Calculated properties

MgCd2Zn5O8 (Pm), neutral oxygen monovacancy (V_O) (site 3 of 8), relative to the pure elements, supercell of 32 atoms / SevenNet-0+D3(BJ) (machine-learned potential) / E_f 2.42 eV
Al<sub>6</sub>Ge<sub>5</sub> (R-3c), bismuth-for-aluminum substitution, 1 in 24 / r2SCANh (remark: doubtful) / computed largest Eg near the Fermi energy 0.415 eV / computed ε(lowest unoccupied) − ε(highest occupied) 0.415 eV
As4O2Se3S (Cm) / rev-vdW-DF2 / hole effective mass mh* harmonically averaged over directions 0.654 m₀
UHg2(10-10) slab (P6/mmm), t_film = 8.8 Å / hybrid DFT (HSE06) / magnetic moment 1.22 μB/atom